Simulation summary

Formula; System; Method; Minimum Si-Ru distance between adsorbate Si and surface Ru [Å]
SiH3(NMe2) adsorbed on Ru(0001), with a full layer of H in fcc hollows; intact molecule, surface coverage 0.99 nm^-2; rev-vdW-DF2; 2.40